{"formula": "sodium hexachloromolybdate(III)", "sg": "P-31c", "xc": "r2SCAN+U+rVV10", "average partial charge on sodium by Bader partitioning [e]": 0.88, "average partial charge on molybdenum by Bader partitioning [e]": 1.75, "average partial charge on chlorine by Bader partitioning [e]": -0.73}
{"formula": "SrZnPBr", "sg": "R-3m", "xc": "r2SCAN+rVV10", "average partial charge on strontium by Bader partitioning [e]": 1.49, "average partial charge on zinc by Bader partitioning [e]": 0.63, "average partial charge on phosphorus by Bader partitioning [e]": -1.35, "average partial charge on bromine by Bader partitioning [e]": -0.77}